Computed values

formula, symmetry, system, method, remark, substitution energy [eV]
scandium rhodium silicide ScRh2Si2, I4/mmm, "silver on the rhodium site (Ag_{Rh}), 1 of 10 replaced", MACE-MPA-0 (machine-learned potential), -, 2.20
zirconium molybdenum nitride ZrMoN2, P-6m2, "fluorine on the nitrogen site (F_{N}) (next to 3 Mo and 2 Zr), 1 of 16 replaced", DFT-r2SCAN, -, -2.68
Ti10Sn7, P-31m, "Mo substituting for Ti (14-fold site), 1 in 20", DFT-PBEsol, -, 0.72
zirconium titanium niobium nitride Zr2TiNb2N5, I4mm, "oxygen on the nitrogen site (O_{N}) (next to 2 Nb and 4 Zr), 1 of 25 replaced", DFT-HSE06, doubtful: it includes the strain energy of another functional's geometry, -2.19